First-principles data

[HISS] an O vacancy with added F near the interface of amorphous La2O3 on amorphous SiO2, 6.1 Å into the amorphous La2O3 from interface 1 (remark: one site in one model; a nearby site is lower; a lower state of another sort isn't counted; a lower structure may be missing; includes a wider rearrangement of the stack; not checked against measurements): binding energy (positive if bound) relative to a free F atom (charge +2 before and after) = 4.62 eV, binding energy (positive if bound) relative to a free F atom (Fermi level at mid-gap of amorphous La2O3) = 6.05 eV
[HISS] substitutional Al on the Ga site plus added F near the a-SiO₂/a-InGaZnO₄ heterointerface (interface model 2), 2.3 Å into the a-InGaZnO₄ from interface 1 (remark: one site in one model; the passivant doesn't stay bonded at the defect; its depth differs with its charge; not checked against measurements): binding energy (positive if bound) relative to a free F atom (Fermi level at mid-gap of amorphous InGaZnO4) = 2.57 eV, binding energy (positive if bound) relative to a free F atom (Fermi level at the CBM of amorphous InGaZnO4) = 4.35 eV
[HISS] V_O–F complex near the a-Hf₀.₅Zr₀.₅O₂/a-SiO₂ interface, 0.3 Å into the a-Hf₀.₅Zr₀.₅O₂ from interface 1 (remark: one site in one model; a lower structure may be missing; not checked against measurements): binding energy (positive if bound) relative to a free F atom (Fermi level at the VBM of amorphous Hf0.5Zr0.5O2) = 2.49 eV, binding energy (positive if bound) relative to a free F atom (Fermi level at mid-gap of amorphous Hf0.5Zr0.5O2) = 5.55 eV
[HSE] Si dangling bond (Si_3≡Si•) with added F near the HfSiO₄/Si(001) interface, 0.6 Å from the bottom HfSiO₄/Si(001) interface (interface 2), on the Si side (remark: one site in one model; the site was built around H, so may be tight; a lower structure may be missing; not checked against measurements): binding energy (positive if bound) relative to a free F atom (charge 0 before and after) = 5.65 eV, binding energy (positive if bound) relative to a free F atom (Fermi level at the VBM of Si) = 5.56 eV, binding energy (positive if bound) relative to a free F atom (Fermi level at mid-gap of Si) = 5.65 eV, binding energy (positive if bound) relative to a free F atom (Fermi level at the CBM of Si) = 5.38 eV